CH₄/NbSi₂(101̄2) (Si termination, CH₃ precoverage 7.8 nm⁻²), 1.53 nm² surface supercell
functional: rev-vdW-DF2
remark: the surface itself rearranges; may include a further rebuilding of the surface
C-H bond length within the adsorbate: 1.10 Å

bare NiAl(110), surface Al atom (bonded to 6 Ni and 3 Al, and to Cl of the adsorbate; 0.1 Å above the adsorbate-free surface's top heavy atom) beside intact adsorbed WOCl4, coverage 1.08 per nm²
functional: r²SCAN+rVV10
remark: partly dissociated, with a bond stretched by over 18%
shortest bond length Al-Ni: 2.49 Å
longest bond length Al-Ni: 2.63 Å
shortest bond length Al-Al: 2.88 Å
longest bond length Al-Al: 3.01 Å
bond length Al-Cl (to the adsorbate): 2.40 Å

(001)-oriented anatase TiO₂ after surface hydroxylation (4.7 × 10¹⁴ terminal OH groups/cm²), C atom (bonded to 3 H and N; one of 2 alike) of intact adsorbed HNMe2, surface coverage 0.78 nm⁻²
functional: r²SCAN+rVV10
remark: the real surface's full reconstruction is left out; at best metastable, as a reacted form is lower
bond length C-H: 1.09 Å
bond length C-N: 1.47 Å
height above the adsorbate-free surface's top heavy atom: 1.3 Å

aqueous-phase H₂O₂ oxidation of the Si(SiH₃)₂(OH)-SiH₃ cluster model of Si at its Si-Si bond, reactants plus 4 explicit H2O, etchant conc. 1 M, multistep oxidative route
functional: LC-ωPBE-D3(BJ)/SMD//B3LYP-D4
remark: this method missed its lab check; in ωB97M-V/SMD it lies below a neighboring minimum, so is no barrier from that side
Gibbs energy of the first transition state relative to the separated reactants (Si-O forms and H transfer, 25 °C): 78.5 kJ/mol